## BaGeSb (P-6m2)
r²SCAN-L results
ΔHf: -0.64 eV atom⁻¹

## GeMoO8Y2 (I-4)
r²SCAN+D3(BJ) results
total (electronic + ionic) dielectric constant: 15.7

## HgMg3O4 (Pmmm)
HSE06 results
calculated smallest direct gap: 2.818 eV

## AlPdRhZr (I-4m2)
r2SCAN results
remark: doubtful
ρ(300 K): 56.3 μΩ-cm

## PbAg2Se2 (P-3m1)
vdW-DF-C09 results
remark: without LO-TO splitting
ω_max(Γ): 171 cm-1

## CdHg4Se4Te (Cm)
HISS results
calculated smallest direct gap: 0.355 eV

## Ni3PtSi8 (Pm-3m)
LAK results
N(E) within ~0.4 eV of EF: 0.234 states/eV per atom

## LuNaSe2 (R-3m)
v2-sregTM results
calculated smallest direct gap: 3.068 eV

## CuRh4 (I4/m)
PET-OMat-S (machine-learned potential) results
ΔHf: 0.04 eV atom⁻¹

## GaI4K2Na (P2/m)
PET-OMat-S (machine-learned potential) results
remark: without LO-TO splitting
ω_max(Γ): 129 cm-1

## AlCu3 (P4/mmm)
PBEsol results
ΔHf: -0.19 eV atom⁻¹
experiment: AlCu3 (phase not stated): formation enthalpy = -16.8 kcal/mol (298 K)

## H2I4KRb (I222)
HISS results
B0: 9 GPa

## Mg3Se5TeZn3 (P3m1)
PBEsol results
conduction-band effective mass: 0.13 m0

## BaBiCdH (P3m1)
PBEsol results
ΔHf: -0.57 eV atom⁻¹

## Sc4AlGaN2 (P-6m2), on the lattice of Sc4InGaN2
PBEsol results
avg. NN distance rNN: 2.417 Å
average Al-site bond length (12 nearest neighbors): 3.135 Å

## CuYTe2 (R3m)
rVV10 results
ΔHf: -0.62 eV atom⁻¹

## Cl2F4Rb2Ti (C2/m)
PBEsol results
calculated smallest direct gap: 3.438 eV

## Ag2Cl6Zr (R-3), (0001) biaxial strain, ε = +2%
rVV10 results
average volume per atom: 25.3 Å³/atom

## KSe8 (I4/mmm)
MACE-MPA-0 (machine-learned potential) results
average volume per atom: 36.0 Å³/atom

## CuIn3La4 (Pmm2)
r²SCAN+rVV10 results
ΔHf: -0.46 eV atom⁻¹

## K2AuAs (Cmcm)
HLE17 results
conduction-band effective mass: 0.48 m0

## Ta5W (Cmmm)
PBEsol results
average volume per atom: 17.3 Å³/atom

## CdNa2SSnTe3 (Cm), keeping the Na2ZnSnSTe3 lattice
PET-OMat-S (machine-learned potential) results
remark: without LO-TO splitting
ω_max(Γ): 309 cm-1

## Mg6S5Te (Cm)
PET-OMAD-S+D3(BJ) (machine-learned potential) results
average volume per atom: 23.2 Å³/atom